Simulation summary

We ran r²SCAN on the vacancy–vacancy complex (VCd–VTe) in zinc-blende cadmium telluride (No. 216) (charge 0, atom: Cd with 3 Te at 2.76 to 2.78 Å, 3.5 Å from the defect) and found that its Bader charge of Cd (ground state) is 0.57 e and its change in the Bader charge of Cd (from the perfect crystal) is -0.03 e.
When one Cd atom on free-standing monolayer 1H-WSe2 with two neighbouring Se vacancies in the upper face (where it lands from above) is calculated with r2SCAN+rVV10, the Bader charge of Cd is 0.35 e, the Hirshfeld moment of Cd is 0.18 μB, the net spin moment is 2 μB and the shortest Cd-W distance is 2.82 Å.